Calculated properties

ωB97X-D3(BJ) run on the gas-phase ligand exchange MoO2F2 + SiCl4 → MoO2ClF + SiCl3F finished: length of the newly formed Mo–Cl bond in the first product = 2.24 Å, Mayer bond order (MBO) of the newly formed Mo–Cl bond in the first product = 0.99, Hirshfeld charge of Mo in the first product = 0.99 e, length of the newly formed Si–F bond in the second product = 1.58 Å, Mayer bond order of the new Si-F bond in the second product = 1.18, Hirshfeld charge of the silicon atom in the second product = 0.42 e